First-principles data

With PBEsol on HSE06 geometries, we obtain for a beryllium-on-boron substitution paired with a carbon-on-nitrogen substitution (BeB–CN) in hexagonal boron nitride (at the measured lattice, charge +1, spin 1/2, about Cs symmetry, nucleus: Be with 3 N at 1.67 to 1.88 Å and 1 C at 1.75 Å, part of the defect, 1.67 Å from the atom with the most spin) an isotropic ⁹Be HFCC a_iso of 2.88 MHz, a ⁹Be anisotropic hyperfine parameter b (A∥ = a + 2b) of 0.54 MHz, a ⁹Be quadrupole coupling constant of 0.46 MHz and a spin density integrated over the atom's Voronoi cell of 0.006 electrons. With rev-vdW-DF2, we obtain for the dissociation of adsorbed AlH(CH3) into adsorbed AlH and CH3 on the Al-terminated Ni2Al3(10-11) surface (remark: this method puts whole depositions too far uphill) a reaction energy with each species adsorbed separately of -0.13 eV. Calculations on SiH3SiH2 on N(CH3)2/Mo(321) at a precoverage of 3.6 N(CH3)2/nm² (1.11 nm² cell) with rev-vdW-DF2 (remark: this method missed its lab check on clean surfaces; an adsorbed state may be short-lived; an adsorbate has partly split) yield a ΔE_ads relative to the clean surface (positive = weaker adsorption) of 2.55 eV. With LAK on r2SCAN geometries, we obtain for an O atom (bonded to 2 In and 2 Zn; 3.57 Å from the defect) at an O vacancy holding one H (charge -1; as H on metal; the missing O was bonded to 3 In; nearest metals In at 1.8 Å, In at 2.1 Å, In at 2.7 Å, In at 3.5 Å and In at 3.6 Å) in amorphous InZnO_x (In/Zn = 2/1) (remark: such values missed their lab check; a learned potential made the glass; it may ionize in a larger cell; metals trap two of the electrons, and in HSE06 such forms are almost never as stable as charge +1; the sign means little, as η is near 1) a ¹⁷O quadrupolar coupling constant C_Q of -3.36 MHz.